Q: What does r²SCAN give for hexagonal HoPtIn (space group No. 189)?
A: The formation enthalpy is -1.1 eV per atom.